Calculated properties

Calculations on Al on Si's site next to a vacancy of Si in 4H-SiC (space group P63mc) (on the hexagonal site of Si and the quasi-cubic site of Si, net spin 2 μB at charge -1 and 3 μB at charge -2) with HISS (remark: the same atoms are lower as another defect; the spin is unsure; may be a broken-symmetry spin state; the pair isn't bound at some charges; such barriers missed their lab check, and real ones can be far lower) yield a classical capture barrier from the configuration-coordinate curves (electron capture at charge -1) of 1.64 eV and a Marcus capture barrier (electron capture at charge -1) of 1.48 eV.
Calculations on an Os_Ti center in rutile TiO2 (net magnetization 2 μB (q = 0), 1 μB (q = -1)) with DFT-HSE06 (remark: the carrier changes its orbital on the way; depends on the cell's size; the host also self-traps holes; such barriers missed their lab check, and real ones can be far lower) yield a classical capture barrier from the configuration-coordinate curves (hole capture at charge -1) of 1.73 eV and a Marcus capture barrier (hole capture at charge -1) of 1.74 eV.
With HISS, we obtain for a nearest-neighbor Mo_In–V_In pair in c-In2O3 (In sites: CN = 6 to O, d_avg = 2.18 Å, and CN = 6 to O, d_avg = 2.19 Å, M = 1 μB (q = +1), 0 μB (q = 0)) (remark: one charge is never the lowest (negative U); the host also self-traps holes; from an extrapolated curve; such barriers missed their lab check, and real ones can be far lower) a classical capture barrier from the configuration-coordinate curves (hole capture at charge 0) of 0.02 eV.
Calculations on a nearest-neighbor Hf_In–F_i pair in InGaZnO4 (space group P2/m) (with an ordered cation distribution, In sublattice site surrounded by 6 O at 2.19 Å on average, net spin moment 0 μB when the charge is +2 and 1 μB when it is +1) with HISS (remark: the same atoms are lower as another defect; a lower electronic state was found; such barriers missed their lab check, and real ones can be far lower) yield a classical capture barrier from the configuration-coordinate curves (hole capture at charge +1) of 0.60 eV.
Calculations on a Mg_Ge center in quartz-type GeO2 (total magnetization (μB): 4 for q = +2, 3 for q = +1, metastable minimum for q = +1) with DFT-HSE06 (remark: it has rearranged away from the named sites; the same atoms are lower as another defect; the spin is unsure; a real capture probably passes through an excited state; such barriers missed their lab check, and real ones can be far lower) yield a classical capture barrier from the configuration-coordinate curves (hole capture at charge +1) of 0.01 eV and a Marcus capture barrier (hole capture at charge +1) of 0.01 eV.
With DFT-HSE06, we obtain for an Y_Zr center in ordered Hf0.5Zr0.5O2 (space group Pc) (net magnetization 1 μB (q = 0), 0 μB (q = -1)) (remark: the same atoms are lower as another defect; the host also self-traps holes; from an extrapolated curve; such barriers missed their lab check, and real ones can be far lower) a classical capture barrier from the configuration-coordinate curves (hole capture at charge -1) of 0.04 eV and a Marcus capture barrier (hole capture at charge -1) of 0.06 eV.
With DFT-r2SCAN, we obtain for an Os_Ga center in GaAs (net magnetization 0 μB (q = +1), 1 μB (q = 0)) (remark: from an extrapolated curve; such barriers missed their lab check, and real ones can be far lower) a classical capture barrier from the configuration-coordinate curves (electron capture at charge +1) of 0.10 eV.
Calculations on a Ge_La center in hexagonal La2O3 (total magnetization (μB): 1 for q = 0, 0 for q = -1, metastable minimum for q = -1) with DD-r2SCAN (remark: one charge is never the lowest (negative U); one vibration describes it poorly; the host also self-traps holes; such barriers missed their lab check, and real ones can be far lower) yield a classical capture barrier from the configuration-coordinate curves (hole capture at charge -1) of 1.05 eV and a Marcus capture barrier (hole capture at charge -1) of 0.37 eV.
With DD-r2SCAN, we obtain for a nearest-neighbor Au_Si–O_i pair in Si (net magnetization 1 μB (q = 0), 0 μB (q = -1)) (remark: from an extrapolated curve; such barriers missed their lab check, and real ones can be far lower) a classical capture barrier from the configuration-coordinate curves (hole capture at charge -1) of 0.86 eV.
Calculations on Pd on Zr's site in monoclinic ZrO2 (space group P21/c) (net spin 2 μB at charge +2 and 1 μB at charge +1, in a metastable form at charge +1) with HISS (remark: the same atoms are lower as another defect; the host also self-traps holes; such barriers missed their lab check, and real ones can be far lower) yield a classical capture barrier from the configuration-coordinate curves (hole capture at charge +1) of 0.01 eV and a Marcus capture barrier (hole capture at charge +1) of 0.01 eV.
With DD-r2SCAN, we obtain for a W_i center in alpha-Al2O3 (space group R-3c) (net magnetization 1 μB (q = +5), 0 μB (q = +4)) (remark: one charge is never the lowest (negative U); the same atoms are lower as another defect; it has rearranged away from the named sites; a lower electronic state was found; an unsure charge correction; one vibration describes it poorly; such barriers missed their lab check, and real ones can be far lower) a classical capture barrier from the configuration-coordinate curves (hole capture at charge +4) of 1.01 eV and a Marcus capture barrier (hole capture at charge +4) of 0.51 eV.
With DD-r2SCAN, we obtain for an As_Zn center in ZnO (net magnetization 1 μB (q = +2), 0 μB (q = +1)) (remark: one charge is never the lowest (negative U); one vibration describes it poorly; from an extrapolated curve; such barriers missed their lab check, and real ones can be far lower) a classical capture barrier from the configuration-coordinate curves (hole capture at charge +1) of 0.01 eV.
With DD-r2SCAN, we obtain for S on O's site next to a vacancy of O in β-Ga2O3 (space group C2/m) (on the O site with 3 Ga neighbours at a mean 1.91 Å and the O site with 3 Ga neighbours at a mean 1.87 Å, net spin 1 μB at charge +1 and 0 μB at charge 0, in a metastable form at charge +1) (remark: one charge is never the lowest (negative U); the host also self-traps holes; from an extrapolated curve; such barriers missed their lab check, and real ones can be far lower) a classical capture barrier from the configuration-coordinate curves (hole capture at charge 0) of 0.88 eV.
Calculations on Mg on Hf's site next to a vacancy of O in monoclinic HfO2 (space group P21/c) (on the O site with 3 Hf neighbours at a mean 2.08 Å, net spin 1 μB at charge -1 and 0 μB at charge -2, in a metastable form at charge -2) with HISS (remark: such barriers missed their lab check, and real ones can be far lower) yield a classical capture barrier from the configuration-coordinate curves (electron capture at charge -1) of 0.01 eV and a Marcus capture barrier (electron capture at charge -1) of 0.02 eV.
Calculations on a nearest-neighbor Ca_Ga–Mn_Ga pair in GaN (net magnetization 2 μB (q = +1), 3 μB (q = 0)) with HISS (remark: from an extrapolated curve; such barriers missed their lab check, and real ones can be far lower) yield a classical capture barrier from the configuration-coordinate curves (electron capture at charge +1) of 1.75 eV.
With DFT-HSE06, we obtain for Pd on Ge's site in diamond-cubic Ge (space group Fd-3m) (net spin 0 μB at charge 0 and 1 μB at charge -1) (remark: the spin is unsure; the carrier changes its orbital on the way; from an extrapolated curve; such barriers missed their lab check, and real ones can be far lower) a classical capture barrier from the configuration-coordinate curves (electron capture at charge 0) of 0.26 eV.
Calculations on a nearest-neighbor V_O–H_i pair in low quartz (SiO2) (net magnetization 0 μB (q = +3), 1 μB (q = +2)) with DFT-r2SCAN (remark: one charge is never the lowest (negative U); the pair isn't bound at some charges; an unsure charge correction; such barriers missed their lab check, and real ones can be far lower) yield a classical capture barrier from the configuration-coordinate curves (hole capture at charge +2) of 0.02 eV.
With DFT-HSE06, we obtain for an O_Sb center in GaSb (net magnetization 0 μB (q = +1), 1 μB (q = 0)) (remark: one charge is never the lowest (negative U); one vibration describes it poorly; such barriers missed their lab check, and real ones can be far lower) a classical capture barrier from the configuration-coordinate curves (electron capture at charge +1) of 0.06 eV.
Calculations on a H_i center in cubic CaF2 (net magnetization 0 μB (q = +1), 1 μB (q = 0)) with HISS (remark: one charge is never the lowest (negative U); one vibration describes it poorly; from an extrapolated curve; such barriers missed their lab check, and real ones can be far lower) yield a classical capture barrier from the configuration-coordinate curves (electron capture at charge +1) of 0.62 eV and a Marcus capture barrier (electron capture at charge +1) of 0.41 eV.
With DFT-r2SCAN, we obtain for a Sb_Y center in cubic Y2O3 (space group Ia-3) (Y site with O coordination number 6 and average bond distance 2.28 Å, supercell moment 1 μB for charge +1, 0 μB for charge 0) (remark: one charge is never the lowest (negative U); such barriers missed their lab check, and real ones can be far lower) a classical capture barrier from the configuration-coordinate curves (electron capture at charge +1) of 0.51 eV and a Marcus capture barrier (electron capture at charge +1) of 0.39 eV.
Calculations on a Re_Al center in AlN (net magnetization 0 μB (q = +4), 1 μB (q = +3)) with DD-r2SCAN (remark: an unsure charge correction; such barriers missed their lab check, and real ones can be far lower) yield a classical capture barrier from the configuration-coordinate curves (hole capture at charge +3) of 0.04 eV and a Marcus capture barrier (hole capture at charge +3) of 0.04 eV.
Calculations on a nearest-neighbor P_Si–V_N pair in β-Si3N4 (N site with Si coordination number 3 and average bond distance 1.74 Å, supercell moment 1 μB for charge +1, 0 μB for charge 0) with DFT-r2SCAN (remark: one charge is never the lowest (negative U); from an extrapolated curve; such barriers missed their lab check, and real ones can be far lower) yield a classical capture barrier from the configuration-coordinate curves (hole capture at charge 0) of 0.02 eV.
Calculations on a vacancy of Sn in rutile SnO2 (space group P42/mnm) (net spin 1 μB at charge -1 and 2 μB at charge -2, in a metastable form at charge -1) with DD-r2SCAN (remark: may be a broken-symmetry spin state; one charge is never the lowest (negative U); the carrier changes its orbital on the way; from an extrapolated curve; such barriers missed their lab check, and real ones can be far lower) yield a classical capture barrier from the configuration-coordinate curves (electron capture at charge -1) of 0.02 eV and a classical capture barrier from the configuration-coordinate curves (hole capture at charge -2) of 0.28 eV.
Calculations on an Ag_In center in InP (net magnetization 2 μB (q = 0), 1 μB (q = -1)) with DD-r2SCAN (remark: from an extrapolated curve; such barriers missed their lab check, and real ones can be far lower) yield a classical capture barrier from the configuration-coordinate curves (electron capture at charge 0) of 1.85 eV and a classical capture barrier from the configuration-coordinate curves (hole capture at charge -1) of 0.27 eV.